Simulation summary

With HSE06-D3(BJ)//r2SCAN+rVV10, we obtain for the reaction O-H* + O-SiH2I* → (O)2SiH2* + HI (later ligand exchange; following O-H* + SiH2I2 → O-SiH2I* + HI; the grafted Si is bonded to one O of the surface) on amorphous SiO2 with a surface OH concentration of 4.1 per nm² (surface cell area 1.45 nm²) (remark: not checked against measurements; one patch of a glass that a learned potential made) a reaction energy (to the separated products) of 0.31 eV, a reaction energy (to the adsorbed products, before desorption) of -0.03 eV and a desorption energy of the gaseous product of 0.34 eV.

With HSE06 + Boltzmann transport with a constant relaxation time, we obtain for Ti3O [P-31c] (r2SCAN structure) (remark: the same calculation in r2SCAN missed its lab check on Hall coefficients for a constant mean free path; the mean Hall coefficient's sign depends on the scattering that is assumed; so anisotropic that a polycrystal's value can lie far from the mean) an ordinary weak-field Hall coefficient at 295 K (negative if electron-like) (field along a) of -9.56 ×10⁻¹⁰ m³/C, an ordinary weak-field Hall coefficient at 295 K (negative if electron-like) (field along c) of 12.0 ×10⁻¹⁰ m³/C and an ordinary weak-field Hall coefficient at 295 K (negative if electron-like) (averaged over directions) of -2.37 ×10⁻¹⁰ m³/C.

With HSE06, we obtain for a Cu_Ti center in tetragonal strontium titanium trioxide (charge -1, spin 1, about C1 symmetry, nucleus: Cu with 6 O at 1.97 to 2.00 Å, part of the defect and with the most spin) (remark: transition-metal guests' couplings missed their lab check; much of the isotropic part may be the PAW potential's error; some of the distortion may be the host's own; the orbital term is left out, and may be large) an isotropic ⁶³Cu hyperfine coupling a of -281 MHz.

With r2SCAN+rVV10, we obtain for a vacuum-separated ZrO2 (101) slab containing 10 cation planes and constructed from the non-centrosymmetric orthorhombic structure (space group Pca2_1) (polar axis [001], no adsorbates, faces labeled by the initial (as-cut) polarization direction) (remark: not checked against measurements) an energy of the crystal that it was cut from relative to the bulk monoclinic (P21/c) phase of 34.8 meV per cation.